{"compound": "the gas-phase addition VOCl3 + BCl3 → V(BCl2O)Cl4", "method": "ωB97M-V//ωB97X-D3(BJ)", "remark": "not checked against measurements", "enthalpy of the singlet transition state for step 2 of 2 relative to the separated reactants at 298 K [kJ/mol]": 66.1}
{"compound": "unsupported w-ZnO(0001) film (P6_3mc, 7 cation layers)", "system": "2×2 cell, with 2 × (OH⁻ added on the positive face and H⁺ added on the negative face), doped with 1 Mg for Zn per 36 Å² cell, dopants in the outermost cation layer at the polarization's positive face", "method": "LDA on r2SCAN+rVV10 geometries", "remark": "not checked against measurements; sensitive to the arrangement of H", "doping-induced change in the vacuum level difference (positive polar surface minus negative polar surface) [eV]": -0.13}
{"compound": "a-SiO2 surface, OH coverage 4.1 nm⁻²", "system": "etch step (*O)SiF3 + HF(g) + NH3(g) → *OH + NH3(g) + SiF4(g) (HF breaking the last Si-O back bond, with NH3 as the proton's relay; once the site has reacted with 1 HF), at a site where one Si atom starts bonded to F at 1.56, F at 1.57, F at 1.57, O at 1.59 Å, 1.45 nm² cell", "method": "rev-vdW-DF2//r2SCAN+rVV10", "remark": "not checked against measurements; a better way to the gas may need less; one patch of a glass that a learned potential made; one site of one small amorphous model; the product is barely a minimum; the surface is metastable, as it has a lower form", "E_des of both gaseous products [eV]": 1.00}
{"compound": "the reaction HCOOH* → HCO* + OH* on Mo(321) precovered with 10.8 F per nm²", "system": "1.11 nm² cell", "method": "RPBE//rev-vdW-DF2", "TS energy shift, covered minus clean surface, gas-referenced [eV]": 1.80}